DFT results

* OH-terminated α-cristobalite SiO2(101) bearing 4.9 single Si–OH groups per square nanometer, O atom (in C9H21HfO3; bonded to C and Hf; accepting an H bond from O; one of 3 alike) of the adsorbed product of the step O-H* + Hf(OiPr)4 → O-Hf(OiPr)3* + iPrOH, coverage 0.61 per nm²: r2SCAN on r2SCAN+rVV10 geometries (remark: the product may have lower forms) ground-state Bader charge of O -1.22 e, O Bader charge (core-hole state, incl. hole charge) -0.71 e, increase in the adsorbate's Bader electron population with the core hole (an overestimate of the charge transfer) 0.15, difference between the highest and lowest initial-state O 1s shifts of like atoms 0.10 eV
* surface-hydroxylated m-HfO2(-111) (2.3 OH_t and 2.3 OH_br per nm²), surface O atom (bonded to 3 Hf, and to Si of the adsorbate; 1.0 Å below the adsorbate-free surface's top heavy atom) beside reacted SiCl4 (split into Cl3Si (on Hf and O) and Cl (on Hf)), coverage 0.76 per nm²: r2SCAN on r2SCAN+rVV10 geometries (remark: other products may be lower) ground-state Bader charge of O -1.50 e, O Bader charge (core-hole state, incl. hole charge) -0.90 e
* hydroxylated α-Al2O3(0001) surface with 15.3 bridging OH groups per nm², O atom (bonded to O of the surface; accepting 2 H bonds from O) of adsorbed atomic O, coverage 0.73 per nm²: r2SCAN on r2SCAN+rVV10 geometries (remark: less sure, as electrons probably drifted into a level that the hole pulls down) O Bader charge (core-hole state, incl. hole charge) -0.24 e, increase in the adsorbate's Bader electron population with the core hole (an overestimate of the charge transfer) 0.67